Simulation summary

Ba5SrPb2Ti3SnO18 in P1, triclinic was studied in r2SCAN meta-GGA, where its net magnetic moment μ equals 0.00 μB/atom.
Mo3Sb in Pm-3n, cubic was studied in DFT (PBEsol), where its net magnetic moment μ equals 0.00 μB/atom.
Within r2SCAN meta-GGA, BiZr2O2 in I4/mmm, tetragonal is found to have a net magnetic moment μ of 0.00 μB/atom.
Within r2SCAN meta-GGA, ordered Mg0.5Zn1.5NbIr in I-42d, tetragonal is found to have a net magnetic moment μ of 0.00 μB/atom.
BeAl2SiN4 in Pc, monoclinic was studied in r2SCAN meta-GGA, where its net magnetic moment μ equals 0.00 μB/atom.
TiPd4Zn3 in P2_1, monoclinic was studied in r2SCAN meta-GGA, where its net magnetic moment μ equals 0.00 μB/atom.
DyAl3C3 in P-6m2, hexagonal was studied in r2SCAN+rVV10 (remark: 4f moments left out), where its net magnetic moment μ equals 0.00 μB/atom.
Within r2SCAN meta-GGA, GaRh3O6 in R-3, rhombohedral is found to have a net magnetic moment μ of 0.00 μB/atom.
Within HSE06+D3, Ba3Ge(PF6)8 in C2, monoclinic is found to have a net magnetic moment μ of 0.00 μB/atom.
AgMg26Se26At in R3m, rhombohedral was studied in HSEsol, where its net magnetic moment μ equals 0.00 μB/atom.
TaOsIr2 in P4/mmm, tetragonal was studied in r2SCAN meta-GGA, where its net magnetic moment μ equals 0.00 μB/atom.
Within r2SCAN+rVV10, Sn2O3 in Pca2_1, orthorhombic is found to have a net magnetic moment μ of 0.00 μB/atom.
chalcopyrite ZnSiN2 was studied in r2SCAN meta-GGA, where its net magnetic moment μ equals 0.00 μB/atom.
Hf2V6O19 in I4/m, tetragonal was studied in HSE06 hybrid DFT, where its net magnetic moment μ equals 0.00 μB/atom.
Within r2SCAN meta-GGA, PtInSb in F-43m is found to have a net magnetic moment μ of 0.00 μB/atom.
Within r2SCAN meta-GGA, thiospinel ZnCo2S4 is found to have a net magnetic moment μ of 0.00 μB/atom.
Ta11TcGe24 in C222 was studied in r2SCAN meta-GGA, where its net magnetic moment μ equals 0.00 μB/atom.
Within r2SCAN+rVV10, ordered In0.75Ga0.25Te in P31m, trigonal is found to have a net magnetic moment μ of 0.00 μB/atom.
Within r2SCAN+D4, 4Hb-TaSe2 in P63/mmc (remark: the magnetic order is undecided) is found to have a net magnetic moment μ of 0.00 μB/atom.
Within r2SCAN meta-GGA, V5B12 in P6/mmm, hexagonal is found to have a net magnetic moment μ of 0.00 μB/atom.
BaSiC3 in P6/mmm, hexagonal was studied in r2SCAN meta-GGA, where its net magnetic moment μ equals 0.00 μB/atom.
Within r2SCANh, KBa16Bi7In7IO48 in F-43m, cubic is found to have a net magnetic moment μ of 0.00 μB/atom.
La4Ni3Au in Pmm2, orthorhombic was studied in r2SCAN meta-GGA, where its net magnetic moment μ equals 0.00 μB/atom.
Within HSE06 hybrid DFT, KCuZrS3 in Cmcm, orthorhombic is found to have a net magnetic moment μ of 0.00 μB/atom.